[r2SCAN] KBBr4 (P4/nbm): volume = 31.9 Å³/atom
[r2SCAN] CuTiGe2 (I4/mmm): magnetic moment = 0.00 μB/atom
[rev-vdW-DF2] BePb6I14 (R3): volume = 42.2 Å³/atom
[r2SCAN] NdMg2Ni (Cmcm): density = 4.59 g/cm³, energy above competing phases = 35 meV/atom, states at Fermi level = 0.55 per eV per atom